Calculated properties

Crystal	Space group	System	Functional	Remark	Result
trigonal Ta₃Nb₂V₂N₇	P3m1	Bi-for-Ta substitution (Bi(Ta)) (site 3 of 3), 16.7% Bi-doped	r2SCAN0	-	theoretical gap between filled and empty levels 0.000 eV; net spin moment of the cell 0.000 μB; largest spin moment on one atom 0.034 μB
AgGa2AsSe2	I-4m2	Ge substituting for Ga, 1 in 10	DFT (LDA)	-	theoretical gap between filled and empty levels 0.000 eV
Hf₃SSe₂Te₃	-	freestanding sheet	DFT (LDA)	-	theoretical gap between filled and empty levels 0.000 eV
rhombohedral ordered Ga₀.₇₅Al₀.₂₅As₀.₇₅Sb₀.₂₅	R3m	neutral Sb monovacancy (V(Sb)) (next to 3 Al and 1 Ga), 48 atoms per supercell	rev-vdW-DF2	-	theoretical gap between filled and empty levels 0.000 eV
hexagonal YInO₃	P6₃cm	Pt-for-In substitution (Pt(In)), on 1 of 6 sublattice sites	r2SCAN+rVV10	-	theoretical gap between filled and empty levels 0.632 eV
ZnGeO₃ ilmenite	-	Fe-for-Zn substitution (Fe(Zn)), on 1 of 8 sublattice sites	DFT-HSE06	-	theoretical gap between filled and empty levels 1.974 eV; net spin moment of the cell 4 μB; largest spin moment on one atom 3.676 μB
Po2Bi2Se	R-3m	I substituting for Se, 1 in 7	vdW-DF	-	theoretical gap between filled and empty levels 0.000 eV
orthorhombic BiSbOS₂	Cmme	As-for-S substitution (As(S)) (4-fold site), on 1 of 12 sublattice sites	DFT (LDA)	-	theoretical gap between filled and empty levels 0.000 eV
tetragonal Ti₂VO₆	P4₂/mnm	neutral O monovacancy (v(O)) (site 1 of 2), 36 atoms per supercell	DFT-HSE06	-	theoretical gap between filled and empty levels 0.923 eV; net spin moment of the cell 6 μB; largest spin moment on one atom 1.448 μB
tetragonal ordered HgGe₀.₅Si₀.₅As₂	I4̄	-	DFT (LDA)	-	theoretical gap between filled and empty levels 0.107 eV
YHfCoAs2	P63mc	neutral As-on-Co antisite, 30-atom cell	vdW-DF2	doubtful: the moment doesn't fit the electron count, so bands are partly filled on this k-mesh	theoretical gap between filled and empty levels 0.000 eV
trigonal ordered Ga₀.₅Al₀.₅As	P3m1	neutral Al monovacancy (V(Al)) (site 2 of 3), 36 atoms per supercell	LAK	-	theoretical gap between filled and empty levels 0.000 eV
rhombohedral AgVF₆	R3̄	neutral F monovacancy (v(F)), 32 atoms per supercell	RS-DDH	-	theoretical gap between filled and empty levels 2.084 eV; net spin moment of the cell 1 μB; largest spin moment on one atom 0.805 μB
Sr3IrO6	P21/c	neutral Sr vacancy (8-fold site), 40-atom cell	optB88-vdW	not the ground state; doubtful: the moment doesn't fit the electron count, so bands are partly filled on this k-mesh	theoretical gap between filled and empty levels 0.000 eV
orthorhombic SnGeSi₁₀	Pmm2	Pb-for-Si substitution (Pb(Si)) (site 8 of 10), on 1 of 20 sublattice sites	rSCAN	-	theoretical gap between filled and empty levels 0.000 eV
zinc-blende BeTe	-	Fe-for-Be substitution (Fe(Be)), on 1 of 16 sublattice sites	DFT-HSE06	-	theoretical gap between filled and empty levels 1.205 eV; net spin moment of the cell 4 μB; largest spin moment on one atom 3.496 μB
betaII-Li₂MnSiO₄	-	Fe-for-Mn substitution (Fe(Mn)), on 1 of 4 sublattice sites	mTASK	-	theoretical gap between filled and empty levels 2.111 eV
pyrite-type PbO₂	Pa3̄	Pt-for-Pb substitution (Pt(Pb)), on 1 of 8 sublattice sites	DFT-HSE06	-	theoretical gap between filled and empty levels 0.090 eV
Pu2O2S	P-3m1	neutral O vacancy, 30-atom cell	DFT-r2SCAN	-	theoretical gap between filled and empty levels 0.000 eV
Ge5Si	R32	P substituting for Si, 1 in 8	GFN1-xTB (tight binding)	-	theoretical gap between filled and empty levels 0.000 eV
monoclinic ordered In₀.₅Ga₀.₃₇₅Al₀.₁₂₅Sb	Cm	neutral antisite In on the Ga sublattice (In(Ga)) (site 3 of 3), 32 atoms per supercell	DFT-PBEsol	doubtful: it relaxed to a cell whose proportions differ from the given one's by over 8%	theoretical gap between filled and empty levels 0.000 eV
hexagonal ordered W₀.₅Mo₀.₅S₀.₅Se₁.₅	P6̄m2	Bi-for-Mo substitution (Bi(Mo)), on 1 of 6 sublattice sites	DFT-r2SCAN	-	theoretical gap between filled and empty levels 0.000 eV
monoclinic ordered Sn₀.₁₂₅Si₀.₃₇₅Ge₀.₅	Pm	-	DFT (LDA)	-	theoretical gap between filled and empty levels 0.000 eV
trigonal ScAl₅N₆	P3m1	neutral N monovacancy (V(N)) (site 2 of 6), 48 atoms per supercell	DD-r2SCANH	-	theoretical gap between filled and empty levels 1.518 eV; net spin moment of the cell 1 μB; largest spin moment on one atom 0.087 μB
MgZn5S4Se2	Cm	neutral Se-on-Zn antisite (site 5 of 5), 24-atom cell	DFT-PBEsol	-	theoretical gap between filled and empty levels 0.405 eV
trigonal ordered Sn₀.₅Ge₀.₅Se	P3m1	Bi-for-Ge substitution (Bi(Ge)) (site 2 of 3), on 1 of 9 sublattice sites	DFT-HSE06	-	theoretical gap between filled and empty levels 0.000 eV
tetragonal CdSn₄Se₅	I4	neutral antisite Cd on the Se sublattice (Cd(Se)) (next to 2 Cd and 4 Sn), 30 atoms per supercell	DFT-HSE06	-	theoretical gap between filled and empty levels 0.000 eV
CsKZn2As2	P-3m1	neutral Cu interstitial, 24-atom cell	BLYP+D3(BJ)	-	theoretical gap between filled and empty levels 0.000 eV
rhombohedral Bi₂Sb₂Te₃	R3̄m	-	DFT-HSE06	-	theoretical gap between filled and empty levels 0.000 eV
triclinic ordered CdS₀.₁Se₀.₅Te₀.₄	P1	-	optB88-vdW	-	theoretical gap between filled and empty levels 0.120 eV
wurtzite CdTe	-	Sn-for-Te substitution (Sn(Te)), on 1 of 18 sublattice sites	PBEsol+D3	-	theoretical gap between filled and empty levels 0.000 eV
monoclinic In₂GaPAs₂	Pm	Sn-for-As substitution (Sn(As)) (site 4 of 4), on 1 of 8 sublattice sites	DFT-HSE06	-	theoretical gap between filled and empty levels 0.000 eV